Simulation summary

With DFT-PBEsol, we obtain for CsKSe [P4/nmm] a shear modulus (VRH average) of 7.07 GPa, a Young's modulus E in the Hill approximation of 18.51 GPa, an elastic stiffness c11 of 27.01 GPa, an elastic stiffness c12 of 6.28 GPa, an elastic stiffness c13 of 13.07 GPa and an elastic stiffness c33 of 28.21 GPa.
Calculations on In8Al2As8BiSb [Pm] with PET-MAD-S 1.6+D3(BJ) (machine-learned potential) yield a shear modulus (VRH average) of 23.64 GPa, a Young's modulus E in the Hill approximation of 62.06 GPa, an ω_max(Γ) of the simulation cell of 356.9 cm-1, a mixing energy relative to In4AlAs4Sb and In4AlAs4Bi in the R3m structure of -0.030 meV per atom, a VRH Poisson's ratio of 0.312 and a polycrystalline longitudinal elastic wave velocity vl of 3.949 km s⁻¹.
With PET-MAD-S 1.6+D3(BJ) (machine-learned potential), we obtain for ordered Hf0.5Zr0.5Sn3S8 [Cm] a shear modulus (VRH average) of 21.17 GPa, a Young's modulus E in the Hill approximation of 53.34 GPa, an ω_max(Γ) of the simulation cell of 371.9 cm-1, a mixing energy relative to ZrSn3S8 and HfSn3S8 in the P3m1 structure of -0.378 meV per atom and a VRH Poisson's ratio of 0.260.
With DFT-HSE06, we obtain for La4Al3GaO12 [P-1] (remark: doubtful: the cell is unstable against strain in DFT) a shear modulus (VRH average) of 84.55 GPa, a Young's modulus E in the Hill approximation of 221.8 GPa, a VRH Poisson's ratio of 0.312, a polycrystalline longitudinal elastic wave velocity vl of 6.768 km s⁻¹, a vt (polycrystal) of 3.541 km s⁻¹ and a θD from elastic constants of 529.3 K.